{"formula": "aqueous-phase reaction of HF2⁻ with SiF3-SiH3 (Si cluster model) that breaks the Si-Si bond", "case": "extra explicit waters: 3, etchant: 1 M, mechanism: associative", "xc": "ωB97M-V/SMD//B3LYP-D4", "remark": "this method missed its lab check", "Gibbs energy of the reactant complex relative to the separated reactants (25 °C) [kJ/mol]": 13.0, "Gibbs energy of the first intermediate relative to the separated reactants (adduct, 25 °C) [kJ/mol]": -15.1, "Gibbs energy of the second transition state relative to the separated reactants (Si-F forms and H transfer, 25 °C) [kJ/mol]": 2.5, "Gibbs energy of the second intermediate relative to the separated reactants (adduct, 25 °C) [kJ/mol]": -9.4, "Gibbs energy of the third transition state relative to the separated reactants (Si-Si breaks and H transfer, 25 °C) [kJ/mol]": 43.2, "Gibbs energy of the product complex relative to the separated reactants (25 °C) [kJ/mol]": -161.1}
{"formula": "gaseous H2S2", "case": "name: disulfane", "xc": "ωB97X-D3(BJ)", "Hirshfeld charge on each SH group [e]": 0.00}
{"formula": "amorphous SiO2 with 4.1 OH per nm²", "case": "C atom (in C4H11O3Si; bonded to 2 H, O and C; one of 2 alike) of the adsorbed product of the step O-Si(OEt)3* + H2O → O-Si(OH)(OEt)2* + EtOH (earlier: Si(OEt)4 binds at O-H and loses OEt as EtOH), coverage 0.69 per nm²", "xc": "r²SCAN on r²SCAN+rVV10 geometries", "remark": "one small patch, and a learned potential made the glass; the surface is metastable, as it has a lower form; the product may have lower forms", "Bader charge of C (ground state) [e]": 0.57, "Bader charge of C (with the core hole, counting its charge) [e]": -0.52, "adsorbate's gain of Bader electrons with the core hole (which overstates the charge transfer)": 0.05, "range of the initial-state C 1s shifts over the like atoms (highest less lowest) [eV]": 0.14}
{"formula": "gas-phase protolysis CoCp(CO)2 + HCl → CoCl(CO)2 + CpH", "xc": "transition-state theory with Eckart tunneling on r²SCAN-D4//ωB97X-D3(BJ)", "remark": "the same calculation in ωB97M-V missed its lab check on rates; needs a change of spin, so may be far slower", "log10 of the rate constant in cm³ molecule⁻¹ s⁻¹ (100 °C, triplet path, high-pressure limit)": -25.1, "log10 of the rate constant in cm³ molecule⁻¹ s⁻¹ (200 °C, triplet path, high-pressure limit)": -22.4, "log10 of the rate constant in cm³ molecule⁻¹ s⁻¹ (300 °C, triplet path, high-pressure limit)": -20.6, "log10 of the rate constant in cm³ molecule⁻¹ s⁻¹ (400 °C, triplet path, high-pressure limit)": -19.3}
{"formula": "monoclinic hafnium oxide", "case": "molybdenum at an interstitial site, chemical potentials referenced to the elemental phases", "xc": "rev-vdW-DF2 with HSE06 band edges", "remark": "a lower state may be missing; not checked against measurements", "formation energy with Fermi level in mid gap [eV]": 4.38, "most stable charge with Fermi level in mid gap [e]": 2}
{"formula": "AlN (wurtzite), Hf content 18.8% of cation sites, compensating cation vacancies 6.25% of cation sites", "case": "zero stress, one Al36Hf9N48 special quasirandom structure (SQS)", "xc": "DFT-PBEsol", "remark": "not checked against measurements", "lattice constant a [Å]": 3.227, "lattice constant c [Å]": 4.936}
{"formula": "K–Ru pair (neutral atoms, isolated)", "case": "lowest state identified, spin-unrestricted SCF", "xc": "scalar-relativistic r²SCAN", "net number of unpaired spins (2.2 Å apart)": 3, "net number of unpaired spins (2.4 Å apart)": 3, "net number of unpaired spins (2.6 Å apart)": 3}
{"formula": "YIrGe", "sg": "Pnma", "case": "r2SCAN structure, axes b < a < c", "xc": "r²SCAN + spin-orbit coupling", "ballistic conductance per area (across the (001) plane) [×10¹⁵ S/m²]": 0.213, "ballistic conductance per area (across the (100) plane) [×10¹⁵ S/m²]": 0.196, "ballistic conductance per area (across the (010) plane) [×10¹⁵ S/m²]": 0.265, "ballistic conductance per area (across the (110) plane) [×10¹⁵ S/m²]": 0.250, "ballistic conductance per area (across the (101) plane) [×10¹⁵ S/m²]": 0.212, "ballistic conductance per area (across the (011) plane) [×10¹⁵ S/m²]": 0.273}
{"formula": "amorphous InGaZnO4 (cooled at 270 K/ps)", "case": "O atom (bonded to 3 Ga; 2.89 Å from the defect) at an O vacancy holding one H (charge -1; as H on metal; the missing O was bonded to 2 In and 1 Ga; nearest metals Zn at 1.5 Å, In at 1.9 Å, Zn at 2.1 Å, Zn at 2.6 Å and Ga at 3.0 Å)", "xc": "DFT (r2SCAN)", "remark": "such values missed their lab check; a learned potential made the glass; metals trap two of the electrons, and in HSE06 such forms are almost never as stable as charge +1; includes a lasting rearrangement of the glass; the sign means little, as η is near 1", "quadrupole coupling C_Q of ¹⁷O [MHz]": -3.98, "field-gradient asymmetry η": 0.92}
{"formula": "elementary step cyclo[C(CHCH2)CHCHCHCHCH]* + O* -> cyclo[C(CHCH)CHCHCHCHCH]* + OH* on the Mo(321) surface", "xc": "harmonic transition-state theory on r²SCAN+rVV10//rev-vdW-DF2", "remark": "the same calculation in rev-vdW-DF2 missed its lab check on barriers", "log10 of the forward rate constant in s⁻¹ (200 °C, per site at unit coverages)": -1.3, "log10 of the forward rate constant in s⁻¹ (300 °C, per site at unit coverages)": 1.2, "log10 of the forward rate constant in s⁻¹ (400 °C, per site at unit coverages)": 3.0, "log10 of the backward rate constant in s⁻¹ (300 °C, per site at unit coverages)": 5.0}
{"formula": "monoclinic zirconia", "case": "silicon dopant on a zirconium site, most favourable atomic arrangement for each defect charge", "xc": "DD-r²SCAN", "remark": "the supercell may bias an open shell's anisotropy; not checked against measurements", "lowest principal value of the elastic dipole (positive if it expands the crystal) (charge +1, Fermi level at the valence band top) [eV]": -13.3, "middle principal value of the elastic dipole (positive if it expands the crystal) (charge +1, Fermi level at the valence band top) [eV]": 8.6, "highest principal value of the elastic dipole (positive if it expands the crystal) (charge +1, Fermi level at the valence band top) [eV]": 17.9}
{"formula": "F-43m InAs host with sulfur incorporated at 3.7% of the arsenic lattice positions (6.6×10²⁰ cm⁻³)", "case": "neutral dopant repeated periodically, cell clamped at the dopant-free r2SCAN+rVV10 lattice, SO coupling ignored", "xc": "DFT (r2SCAN)", "remark": "not checked against measurements", "theoretical band gap of the undoped host [eV]": 0.128}
{"formula": "La-substituted wurtzite Ga0.75Sc0.25N (4.17% cation-site substitution)", "case": "zero stress, one Ga34Sc12La2N48 special quasirandom structure (SQS)", "xc": "DFT (LDA)", "remark": "not checked against measurements", "electromechanical coupling kt² [%]": 9.0}
{"formula": "MFM capacitor at 0 V (ferroelectric: Pca21 Hf0.5Zr0.5O2 (001), both electrodes: Si-terminated MoSi2 (001))", "case": "8 cation planes thick, ordered alloy, tetragonal MoSi2 strained to fit the film, abrupt single-domain model, polarization counted from cubic fluorite, polarized from bottom to top, with one O moved from the film's outermost layer into the electrode at the bottom interface, one per 53 Å², neutral cell", "xc": "LDA on r²SCAN+rVV10 geometries", "remark": "not checked against measurements; an unfinished lab check has two electrodes in the wrong order", "energy to move that O into the electrode [eV]": 3.31}
{"formula": "non-crystalline In-Ga oxide of metal composition In:Ga = 3:1", "case": "10 non-hydroxyl O atoms (those within 4 Å of the defect) at interstitial H (charge -1; as a hydroxyl; nearest metals Ga at 2.5 Å, In at 2.6 Å, In at 2.9 Å, Ga at 3.0 Å and In at 3.1 Å)", "xc": "DFT (r2SCAN)", "remark": "not checked against measurements; a learned potential made the glass; metals trap two of the electrons, and in HSE06 such forms are almost never as stable as charge +1; without the cell's charged background, about 0.2 eV higher per unit of positive charge", "mean initial-state O 1s binding-energy shift (relative to the same atoms without the defect) [eV]": 0.00}
{"formula": "Ru(C2H5)Cp(CO)2 adsorbed on Ru(0001) precovered with 3.1 C2H5 per nm²", "case": "A = 1.59 nm²", "xc": "optB88-vdW//rev-vdW-DF2", "remark": "the same calculation in rev-vdW-DF2 missed its lab check on clean surfaces", "adsorption energy (negative if bound) [eV]": -2.75, "change in adsorption energy from the clean surface (positive if weaker) [eV]": -0.11}